{"compound": "D03 Fe3Ge", "system": "+1% biaxial strain parallel to (110)", "method": "PBEsol+DMFT", "largest lasting moment of a d shell in the paramagnet [μB]": 2.348, "largest instantaneous moment of a d shell [μB]": 2.605}
{"compound": "O", "space_group": "Cmcm", "system": "started as P-1", "method": "r2SCAN+D3(BJ)", "volume [Å³/atom]": 12}
{"compound": "TiZrCN", "space_group": "R3m", "system": "-0.8% uniaxial strain along [1-100]", "method": "HSE", "density of states within about 0.2 eV of the Fermi level [states/eV per atom]": 0.240, "mean Fermi velocity [10⁵ m/s]": 8.150}
{"compound": "PtNi2CuRu4", "space_group": "No. 99", "method": "MACE-MPA-0 (machine-learned potential)", "volume [Å³/atom]": 13}
{"compound": "elpasolite Cs2KGaF6", "system": "+1% uniaxial deformation along [001]", "method": "GGA-PBEsol", "volume [Å³/atom]": 18}
{"compound": "Cs2LiVI6", "space_group": "No. 164", "method": "PBEsol+DMFT", "largest lasting moment of a d shell in the paramagnet [μB]": 2.175, "largest instantaneous moment of a d shell [μB]": 2.431}
{"compound": "Ir2PtAl3", "space_group": "No. 65", "method": "r²SCAN", "calculated band gap [eV]": 0.0}
{"compound": "RhSeSO8", "space_group": "No. 8", "method": "MACE-MPA-0+D3(BJ) (machine-learned potential)", "remark": "doubtful: it relaxed to a cell whose proportions differ from the given one's by over 8%", "formation energy [eV/atom]": -0.9}
{"compound": "Sc2NiGaO6", "space_group": "No. 146", "method": "CHGNet 0.3.0 (machine-learned potential)", "remark": "without LO-TO splitting", "highest zone-center phonon frequency [cm-1]": 542}
{"compound": "YNbSe4", "space_group": "No. 88", "system": "external pressure of 2 GPa", "method": "HSE", "lattice constant a [Å]": 6.503, "lattice constant c [Å]": 14.40, "density [g/cm³]": 5.428, "mean distance to the nearest neighbour [Å]": 2.486, "shortest distance from Nb to its first shell of neighbours [Å]": 2.399, "longest distance from Nb to its first shell of neighbours [Å]": 2.399}
{"compound": "MgAlInSiO6", "space_group": "No. 146", "method": "PBE0", "calculated smallest direct gap [eV]": 6.335}
{"compound": "SbBSe", "space_group": "No. 166", "system": "+1.5% biaxial strain parallel to (0001)", "method": "r²SCAN", "calculated band gap [eV]": 0.0}